Calculated properties

| Crystal | Space group | System | Method | Result |
|---|---|---|---|---|
| AgCu5 | No. 155 | at the lattice parameters of RhCu5 | DFT-PBEsol | resistivity ρ at 300 K 2.5 μΩ cm |
| MgCd2S3 | No. 71 | - | DFT (LDA) | calculated E_g 0.42 eV |